First-principles data

| formula | case | functional | remark | result |
|---|---|---|---|---|
| Al(CH3)3_ads on rhodium (100) | - | detailed balance with unit sticking on r2SCAN+rVV10//rev-vdW-DF2 | the same calculation in rev-vdW-DF2 missed its lab check on binding energies | log10 of the desorption rate constant in s⁻¹ at 200 °C -10.6; log10 of the desorption rate constant in s⁻¹ at 300 °C -5.5; log10 of the desorption rate constant in s⁻¹ at 400 °C -1.9 |
| C2H4(ads) on HfSi(210) (Si-term., b < c < a) | - | detailed balance with unit sticking on rev-vdW-DF2 | this method missed its lab check on binding energies | log10 of the desorption rate constant in s⁻¹ at 200 °C 7.2; log10 of the desorption rate constant in s⁻¹ at 300 °C 8.6; log10 of the desorption rate constant in s⁻¹ at 400 °C 9.5 |
| AlH3 adsorbed on the Al-terminated Ni2Al3(10-11) surface | - | detailed balance with unit sticking on RPBE//rev-vdW-DF2 | the same calculation in rev-vdW-DF2 missed its lab check on binding energies | log10 of the desorption rate constant in s⁻¹ at 200 °C -3.0; log10 of the desorption rate constant in s⁻¹ at 300 °C 0.5; log10 of the desorption rate constant in s⁻¹ at 400 °C 2.9 |
| Cu(Me-amd) adsorbed on Al/Cu-terminated η2-CuAl(001) (axes b < c < a) | Me-amd: N,N'-dimethylacetamidinate | detailed balance with unit sticking on RPBE//rev-vdW-DF2 | the same calculation in rev-vdW-DF2 missed its lab check on binding energies | log10 of the desorption rate constant in s⁻¹ at 200 °C -11.8; log10 of the desorption rate constant in s⁻¹ at 300 °C -6.3; log10 of the desorption rate constant in s⁻¹ at 400 °C -2.4 |
| Sc(MeCp)3 adsorbed on Sc/Si-terminated ScSi(010) (axes c < a < b) | - | detailed balance with unit sticking on r2SCAN+rVV10//rev-vdW-DF2 | the same calculation in rev-vdW-DF2 missed its lab check on binding energies; an adsorbed state has a lower form, perhaps behind a barrier | log10 of the desorption rate constant in s⁻¹ at 200 °C -1.5; log10 of the desorption rate constant in s⁻¹ at 300 °C 2.3; log10 of the desorption rate constant in s⁻¹ at 400 °C 4.9 |
| Ru(acac)2(CO)2 adsorbed on Ru(10-15) | acac: acetylacetonate | detailed balance with unit sticking on rev-vdW-DF2 | this method missed its lab check on binding energies; some starts fell apart, so it may be short-lived | log10 of the desorption rate constant in s⁻¹ at 200 °C -17.3; log10 of the desorption rate constant in s⁻¹ at 300 °C -10.5; log10 of the desorption rate constant in s⁻¹ at 400 °C -5.7 |
| SiI4 adsorbed on Si/Ti-terminated Ti5Si3(0001) | - | detailed balance with unit sticking on rev-vdW-DF2 | this method missed its lab check on binding energies; the program warned about an electronic state; some starts fell apart, so it may be short-lived | log10 of the desorption rate constant in s⁻¹ at 200 °C -7.2; log10 of the desorption rate constant in s⁻¹ at 300 °C -3.1; log10 of the desorption rate constant in s⁻¹ at 400 °C -0.2 |
| MoO2I adsorbed on Mo/Si-terminated tetragonal MoSi2(110) | - | detailed balance with unit sticking on rev-vdW-DF2 | this method missed its lab check on binding energies | log10 of the desorption rate constant in s⁻¹ at 200 °C -32.9; log10 of the desorption rate constant in s⁻¹ at 300 °C -23.9; log10 of the desorption rate constant in s⁻¹ at 400 °C -17.6 |
| CH3CH2CH3_ads on platinum (111) | - | detailed balance with unit sticking on optB88-vdW//rev-vdW-DF2 | the same calculation in rev-vdW-DF2 missed its lab check on binding energies | log10 of the desorption rate constant in s⁻¹ at 200 °C 10.1; log10 of the desorption rate constant in s⁻¹ at 300 °C 10.9; log10 of the desorption rate constant in s⁻¹ at 400 °C 11.5 |
| Cu(iPr-amd) adsorbed on Al/Cu-terminated θ-CuAl2(101) | iPr-amd: N,N'-diisopropylacetamidinate | detailed balance with unit sticking on r2SCAN+rVV10//rev-vdW-DF2 | the same calculation in rev-vdW-DF2 missed its lab check on binding energies | log10 of the desorption rate constant in s⁻¹ at 200 °C -33.5; log10 of the desorption rate constant in s⁻¹ at 300 °C -24.2; log10 of the desorption rate constant in s⁻¹ at 400 °C -17.7 |
| CH3 adsorbed on Ir(100) | - | detailed balance with unit sticking on optB88-vdW//rev-vdW-DF2 | the same calculation in rev-vdW-DF2 missed its lab check on binding energies | log10 of the desorption rate constant in s⁻¹ at 200 °C -6.6; log10 of the desorption rate constant in s⁻¹ at 300 °C -2.5; log10 of the desorption rate constant in s⁻¹ at 400 °C 0.3 |
| CH3 on Al/Ru-terminated RuAl(110) | - | detailed balance with unit sticking on optB88-vdW//rev-vdW-DF2 | the same calculation in rev-vdW-DF2 missed its lab check on binding energies | log10 of the desorption rate constant in s⁻¹ at 200 °C -4.8; log10 of the desorption rate constant in s⁻¹ at 300 °C -1.1; log10 of the desorption rate constant in s⁻¹ at 400 °C 1.5 |
| Al(C2H5)2Cl adsorbed on the Al-terminated (110) surface of γ-TiAl | - | detailed balance with unit sticking on optB88-vdW//rev-vdW-DF2 | the same calculation in rev-vdW-DF2 missed its lab check on binding energies; some starts fell apart, so it may be short-lived | log10 of the desorption rate constant in s⁻¹ at 200 °C 2.8 |
| AlClI2 on Al-terminated ZrAl3(110) with the ZrAl₃-type (D0₂₃) structure | - | detailed balance with unit sticking on optB88-vdW//rev-vdW-DF2 | the same calculation in rev-vdW-DF2 missed its lab check on binding energies; some starts fell apart, so it may be short-lived | log10 of the desorption rate constant in s⁻¹ at 200 °C -8.1; log10 of the desorption rate constant in s⁻¹ at 300 °C -3.7; log10 of the desorption rate constant in s⁻¹ at 400 °C -0.7 |
| SiCl3N(CH3)2* on NiSi(010) (Ni/Si termination, cell with b < a < c) | - | detailed balance with unit sticking on rev-vdW-DF2 | this method missed its lab check on binding energies | log10 of the desorption rate constant in s⁻¹ at 200 °C 10.9; log10 of the desorption rate constant in s⁻¹ at 300 °C 11.9; log10 of the desorption rate constant in s⁻¹ at 400 °C 12.7 |
| Si2Cl6 on the Si/Ti-terminated C54 TiSi2(131) surface (a < b < c setting) | - | detailed balance with unit sticking on r2SCAN+rVV10//rev-vdW-DF2 | the same calculation in rev-vdW-DF2 missed its lab check on binding energies | log10 of the desorption rate constant in s⁻¹ at 200 °C 4.9; log10 of the desorption rate constant in s⁻¹ at 300 °C 6.9; log10 of the desorption rate constant in s⁻¹ at 400 °C 8.3 |
| N(CH3)3 adsorbed on the Al-terminated NiAl(100) surface | - | detailed balance with unit sticking on optB88-vdW//rev-vdW-DF2 | the same calculation in rev-vdW-DF2 missed its lab check on binding energies | log10 of the desorption rate constant in s⁻¹ at 200 °C 4.6; log10 of the desorption rate constant in s⁻¹ at 300 °C 6.7; log10 of the desorption rate constant in s⁻¹ at 400 °C 8.2 |
| c-C(CH2)CHCHCHCH on HfN(100) with mixed Hf/N termination | - | detailed balance with unit sticking on RPBE//rev-vdW-DF2 | the same calculation in rev-vdW-DF2 missed its lab check on binding energies | log10 of the desorption rate constant in s⁻¹ at 200 °C -3.4; log10 of the desorption rate constant in s⁻¹ at 300 °C 0.2; log10 of the desorption rate constant in s⁻¹ at 400 °C 2.7 |
| SiH3I on Co/Si-terminated CoSi2(110) | - | detailed balance with unit sticking on RPBE//rev-vdW-DF2 | the same calculation in rev-vdW-DF2 missed its lab check on binding energies | log10 of the desorption rate constant in s⁻¹ at 200 °C 11.2; log10 of the desorption rate constant in s⁻¹ at 300 °C 12.1; log10 of the desorption rate constant in s⁻¹ at 400 °C 12.7 |
| MeCpH adsorbed on Si-terminated ZrSi2(021) (axes c < a < b) | MeCpH: 1-methylcyclopentadiene | detailed balance with unit sticking on optB88-vdW//rev-vdW-DF2 | the same calculation in rev-vdW-DF2 missed its lab check on binding energies | log10 of the desorption rate constant in s⁻¹ at 200 °C 3.7; log10 of the desorption rate constant in s⁻¹ at 300 °C 6.3; log10 of the desorption rate constant in s⁻¹ at 400 °C 8.1 |